{"compound": "bare amorphous Al2O3", "system": "reaction AlCl3(PMe3)* + PMe3(g) → AlCl3(PMe3)2* at a top Al atom (originally bonded to 3 O), 1.11 nm² cell", "method": "RPBE//r2SCAN+rVV10", "remark": "not checked against measurements; a state may be metastable; one patch of a glass that a learned potential made", "reaction energy of the ligand's uptake [eV]": 1.02}